First-principles data

Al3Cu2 (P-3m1), Re_Al (6-fold site), 1 of 18 replaced | r²SCAN | density of states N(E) averaged over approximately E_F ± 0.4 eV 0.307 states/eV per atom
LaPd6Sc (P4/mmm), V_Pd^0 (next to 8 Pd and 4 Sc), 32-atom simulation cell | HSE06 | density of states N(E) averaged over approximately E_F ± 0.4 eV 0.222 states/eV per atom
Ag3Al4Sr2Zn (C222), Mg_Ag (4-fold site), 1 of 9 replaced | r²SCAN | density of states N(E) averaged over approximately E_F ± 0.4 eV 0.435 states/eV per atom
Al3LaO12Sr3Ta (Amm2) | HISS | density of states N(E) averaged over approximately E_F ± 0.4 eV 0.277 states/eV per atom
Ti3Ru (Fm-3m), W substituting for Ti (next to 4 Ru and 4 Ti), 1 in 24 | r²SCAN | density of states N(E) averaged over approximately E_F ± 0.4 eV 0.849 states/eV per atom | spin polarization near E_F -9.68 % | total spin magnetic moment of the cell 22.13 μ_B | maximum local spin moment 1.383 μ_B
Au4In3SbSn2 (P3m1) | LAK | density of states N(E) averaged over approximately E_F ± 0.4 eV 0.348 states/eV per atom
V2W4CN5 (P3m1) | MS-B86bl | density of states N(E) averaged over approximately E_F ± 0.4 eV 0.359 states/eV per atom
Bi3Sr2 (Pnna) | r2SCAN+rVV10 | density of states N(E) averaged over approximately E_F ± 0.4 eV 0.280 states/eV per atom
Si2Ta2Zr (P4/mbm) | HSE06 | density of states N(E) averaged over approximately E_F ± 0.4 eV 0.223 states/eV per atom
AgCu6 (R-3), neutral Cu vacancy, 28-atom cell | HSE06 | density of states N(E) averaged over approximately E_F ± 0.4 eV 0.238 states/eV per atom
LaRhSi (P213), Ge substituting for Si, 1 in 8 | vdW-DF2 | density of states N(E) averaged over approximately E_F ± 0.4 eV 0.482 states/eV per atom
RuZr5 (P4/mmm), Hf_Zr (site 3 of 3), 1 of 20 replaced | r²SCAN | density of states N(E) averaged over approximately E_F ± 0.4 eV 1.061 states/eV per atom
Nb3Te2 (I4/mmm), S_Te, 1 of 10 replaced | BEEF-vdW | density of states N(E) averaged over approximately E_F ± 0.4 eV 0.577 states/eV per atom
Pt3Ti2Zr3 (P6_3/mcm) | PBEsol | density of states N(E) averaged over approximately E_F ± 0.4 eV 1.028 states/eV per atom
Ba3Fe2NbO9 (P-3m1), La_Ba (site 2 of 2), dopant: La, 16.7% | r²SCAN | density of states N(E) averaged over approximately E_F ± 0.4 eV 0.127 states/eV per atom | spin polarization near E_F 69.96 % | total spin magnetic moment of the cell 19 μ_B | maximum local spin moment 3.956 μ_B
FeGa5 (I4/mcm), Co_Fe, 1 of 8 replaced | r²SCAN | density of states N(E) averaged over approximately E_F ± 0.4 eV 0.409 states/eV per atom | spin polarization near E_F -36.68 % | maximum local spin moment 1.824 μ_B